{"formula": "diamond-cubic germanium", "sg": "Fd-3m", "case": "iron interstitial (Fe_i)", "xc": "r2SCAN with HSE06 band edges", "remark": "an unsure finite-size correction; a lower state may be missing; this method missed its lab check on levels", "zero-phonon line energy E_ZPL for capture of a hole by the defect with charge 0 [eV]": 0.46, "Franck–Condon shift for hole capture at charge 0 [eV]": 0.12, "average vibrational quantum for hole capture by a center of charge 0 [meV]": 20, "lower bound on the Huang–Rhys factor S for hole capture in charge state 0": 5.8, "ΔEb (classical, nonradiative hole capture, q = 0) [eV]": 0.24, "emission bandwidth at room temperature for hole capture by a center of charge 0 [eV]": 0.19}
{"formula": "O interstitial in an electrode/dielectric/electrode stack of amorphous Al2O3 between TiN(001)", "case": "distance to the outermost electrode plane 2.0 Å, interface 2, sheet density 8.6×10¹³ cm⁻²", "xc": "LAK", "remark": "one site in one model; includes a wider rearrangement of the stack; not checked against measurements", "E_f at the electrode's EF (O2 molecule reference) [eV]": -4.68}